DFT results

## Ga4AlP3As2 in Cm
DFT (PBEsol) results
unit cell dimension a: 12.97 Å
cell parameter along the b axis: 3.912 Å
cell length c: 9.582 Å
crystallographic density Dx: 4.309 g/cm^3
avg. NN distance rNN: 2.376 Å
β (conventional cell): 119.5 deg

## stannite-type CZTSe, -1% strain applied along the [001] axis
DFT (PBEsol) results
unit cell dimension a: 5.688 Å
cell length c: 11.22 Å
crystallographic density Dx: 5.739 g/cm^3
avg. NN distance rNN: 2.420 Å
shortest Se nearest-neighbour distance: 2.385 Å
distance from Se to its farthest first-shell neighbor: 2.590 Å
experiment: unstrained Cu2ZnSnSe4 (stannite, I-42m): a = 5.681, c = 11.34 Å (300 K), density 5.67 g/cm³ (298 K)

## antimony telluride, sheet
DFT (PBE) results
unit cell dimension a: 4.310 Å
avg. NN distance rNN: 3.054 Å
vertical height h between the lowest and highest atoms: 7.414 Å

## In2AlAs3 in I-4m2
DFT (PBE) results
unit cell dimension a: 4.261 Å
cell length c: 18.11 Å
crystallographic density Dx: 4.861 g/cm^3
avg. NN distance rNN: 2.586 Å
shortest In nearest-neighbour distance: 2.655 Å
distance from In to its farthest first-shell neighbor: 2.666 Å

## ordered Sn0.5Si0.5O2 in Pmma
DFT (r2SCAN) results
unit cell dimension a: 5.534 Å
cell parameter along the b axis: 5.711 Å
cell length c: 8.390 Å
crystallographic density Dx: 2.640 g/cm^3
avg. NN distance rNN: 1.705 Å
shortest O nearest-neighbour distance: 1.607 Å

## Al4NPSb2 in R3m, external pressure of 1 GPa
DFT (r2SCAN) results
unit cell dimension a: 3.917 Å
cell length c: 39.16 Å
crystallographic density Dx: 3.795 g/cm^3
avg. NN distance rNN: 2.293 Å
shortest P nearest-neighbour distance: 2.339 Å
distance from P to its farthest first-shell neighbor: 2.405 Å

## Sr2InSbN4 in C2/m
DFT (PBE) results
unit cell dimension a: 11.78 Å
cell parameter along the b axis: 3.458 Å
cell length c: 5.964 Å
crystallographic density Dx: 6.508 g/cm^3
avg. NN distance rNN: 2.341 Å
β (conventional cell): 100.7 deg

## ordered Ga0.4Al0.6Sb in Imm2, (100)-plane biaxial strain: -2.25%
DFT (r2SCAN) results
unit cell dimension a: 4.425 Å
cell parameter along the b axis: 21.30 Å
cell length c: 6.020 Å
crystallographic density Dx: 4.852 g/cm^3
avg. NN distance rNN: 2.626 Å
shortest Ga nearest-neighbour distance: 2.616 Å